Calculated properties

Calculations on the band of the antisymmetric Si-O stretch of O bonded to two Si (one mode per cell) at the reacting site after the step O-H* + SiMe3(NC4H8) → O-SiMe2(NC4H8)* + CH4 on α-cristobalite SiO₂(101) surface with 4.9 single silanol groups per nm² (in-plane cell area of 1.6 nm²) with rev-vdW-DF2 (remark: such values missed their lab check in r2SCAN+rVV10; the product may have lower forms) yield a harmonic vibrational wavenumber ν̃ of 1079 1/cm.
Calculations on the aqueous conversion of [Ba(HO2)(OH)(H2O)6] (distorted square antiprismatic, singlet, ligand bound by 1 OH, protonated at coordinated O) to [Ba(HO2)(OH)(H2O)4] (capped trigonal prismatic, singlet, ligand bound by 1 O and 1 OH, protonated at coordinated O) (balanced by liquid water; ligand, in any protonation state: peroxide) with r2SCAN-D4/SMD//B3LYP-D4 with no outer waters (remark: not checked against measurements) yield a ΔG° at 25 °C of 2.4 kJ mol⁻¹.
With r2SCAN on r2SCAN+rVV10 geometries, we obtain for intact adsorbed HexSH on hydroxylated α-Al2O3(0001), with 15.3 bridging OH per nm² (coverage 0.73 per nm²) a ΔVL on adsorption with respect to the adsorbate-free substrate of 0.12 eV.
Calculations on the step SiBr₃N(CH₃)₂* → N(CH₃)₂* + SiBr₃* on the tetragonal polymorph of MoSi₂, (110) facet, Mo/Si-terminated with harmonic transition-state theory on rev-vdW-DF2 (remark: this method missed its lab check on barriers; an adsorbate has partly split; only an estimate, as no saddle converged) yield a log10 of the rate constant of the forward reaction in s⁻¹ at 200 °C of 3.0, a log10 of the rate constant of the forward reaction in s⁻¹ at 300 °C of 4.8 and a log10 of the rate constant of the forward reaction in s⁻¹ at 400 °C of 6.0.